r2SCAN run on Na5VO4F2 (space group P21/c) finished: density = 2.58 g/cm³, energy above competing phases = 37 meV/atom, cohesive energy = 4.44 eV/atom